Computed values

InTe [C2/m] by PBE+D3(BJ) → shortest distance from In to another atom 2.855 Å
ordered InP₀.₅As₀.₅ [Cm] by DFT-PBE → shortest distance from In to another atom 2.583 Å